Task: estimate the PET-MAD-S 1.6 (machine-learned potential) result for S1 Sn5 Te4 (Imm2, #44).
Answer: cell volume per atom 32 Å^3/atom

Q: What does PET-OMAD-S (machine-learned potential) give for Ba1 P1 Ru2 Sb1 (I4mm, #107)?
A: The formation energy is -0.7 eV/atom.

Q: What does HSE give for hexagonal InGaO3 (P6_3/mmc, #194) (sheared by +1.12% between the [11-20] and [0001] axes)?
A: The calculated minimum vertical band gap is 3.512 eV, the energy relative to the unstrained structure is 0.454 meV atom⁻¹ and the shear stress σ_s is 1.135 GPa.
When unstrained InGaO3 (β-Ga2O3 type, C2/m) is measured, the band gap is 3.3 eV (approximate).

Task: estimate the r²SCAN result for Ni2 O10 P2 U1 (P-1, #2).
Answer: isotropic shear modulus μ (Hill approximation) 43.19 GPa, aggregate Young's modulus Y (VRH) 113.8 GPa, maximum local spin moment 1.674 μB, Voigt-Reuss-Hill Poisson ratio ν_VRH 0.318 and longitudinal acoustic velocity (polycrystalline average) 5.591 km s⁻¹

Q: What does HSE give for Ca2 Co1 Pt3 (C2/m, #12)?
A: The calculated band gap is 0.0 eV.

Task: estimate the r2SCAN+D3(BJ) result for titanium disulphide (TiS2) (P6_3/mmc, #194).
Answer: ρ 3.223 g/cm^3, average nearest-neighbour interatomic distance 2.435 Å, cell parameter a 3.331 Å, c-axis lattice parameter 12.01 Å and ⟨d_NN⟩ (S site, 3-fold coordination) 2.435 Å
In the lab, TiS2 (P-3m1) shows a density of 3.22 g/cm³ (293 K).

Task: estimate the r²SCAN result for Pb4 S4 Sn1 Te1 (I4mm, #107) (+0.5% strain applied along the [100] axis).
Answer: cell volume per atom 29 Å^3/atom

Q: What does EAM (force field) give for Co1 Cu1 Ti2 (I4/mmm, #139)?
A: The cell volume per atom is 15 Å^3/atom.

Q: What does GGA-PBEsol give for Os1 Ta3 (Pm-3n, #223) (uniaxial ε_[110] = +1.5%, ε_⊥ = 0)?
A: The DOS within ~0.2 eV of E_F is 0.589 states/eV per atom, the energy relative to the unstrained structure is 4.643 meV atom⁻¹ and the uniaxial stress (tension positive) is 5.912 GPa.

Q: What does rev-vdW-DF2 give for Mo2 Re2 S1 Se7 (Cm, #8) (-1.6% strain applied along the [001] axis)?
A: The cell volume per atom is 20 Å^3/atom.

Q: What does r²SCAN give for Au1 Sb1 Te1 (C2/c, #15) (remark: doubtful)?
A: The effective mass of electrons is 0.15 mₑ.

Task: estimate the r2SCAN+rVV10 result for BST 50/50 (BaSrTi2O6) (P4/mmm, #123) (in the BaSrZr2O6 lattice) (remark: doubtful).
Answer: hole effective mass m_h* harmonically averaged over directions 1.315 mₑ

Task: estimate the MS-PBEl result for Ge1 In6 Sr2 (P-3m1, #164).
Answer: formation energy -0.3 eV/atom

Task: estimate the EAM (force field) result for Ta12 Ti1 W2 Zr1 (Fm-3, #202) (+3% strain applied along the [110] axis).
Answer: cell volume per atom 19 Å^3/atom

Q: What does MS-PBEl give for Cr1 P8 W1 (C2, #5)?
A: The calculated band gap is 0.0 eV.

Task: estimate the SevenNet-0 (machine-learned potential) result for Ba2MgSO6 (Fm-3m) (remark: without LO-TO splitting).
Answer: highest-frequency Γ mode without LO–TO splitting 776 cm^-1

Task: estimate the r²SCAN result for F4 H1 Li5 (R-3m, #166) (under biaxial strain of +4.5% in the (0001) plane).
Answer: hole effective mass m_h* harmonically averaged over directions 1.714 mₑ, energy relative to the unstrained structure 14.18 meV atom⁻¹ and mean in-plane normal stress in the tension-positive convention 6.682 GPa

Task: estimate the HISS result for Bi5 In1 Sr2 (Cmmm, #65) (sheared by +6.75% between the [100] and [010] axes) (remark: doubtful: it relaxed to a cell whose proportions differ from the given one's by over 8%).
Answer: DOS within ~0.2 eV of E_F 0.429 states/eV per atom, energy relative to the unstrained structure 13.73 meV atom⁻¹ and shear stress σ_s 2.090 GPa

Q: What does SOGGA give for La3Ru2Ge3 (C2/m)?
A: The DOS within ~0.2 eV of E_F is 0.523 states/eV per atom.

Task: estimate the BEEF-vdW result for Mn1 Ni7 (P-6m2, #187).
Answer: net magnetization 0.9 μ_B/atom

Q: What does LDA+SOC give for Ta3RhFe2Al3 (P-62m) (remark: doubtful: the average over energy may be far from the value at the Fermi level itself, and can even change the other way)?
A: The DOS within ~0.2 eV of E_F is 0.678 states/eV per atom.

Q: What does GGA-PBEsol give for Al3 Mg1 Rh4 (I4_1/amd, #141)?
A: The cell volume per atom is 13 Å^3/atom.

Task: estimate the GGA-PBEsol result for As3 Ba2 Mn2 P1 Rh2 (C2, #5) (under 1.5 GPa).
Answer: calculated band gap 0.0 eV

Task: estimate the MEAM (force field) result for Co2 Fe5 Ni1 (R3m, #160) (under biaxial strain of +2.4% in the (0001) plane).
Answer: energy relative to the unstrained structure 15.90 meV atom⁻¹ and mean in-plane normal stress in the tension-positive convention 8.848 GPa